First-principles data

With DFT-PBEsol, we obtain for ordered TiSe0.5S0.5 (P-6m2, hexagonal) a volume of 15.3 Å³ per atom.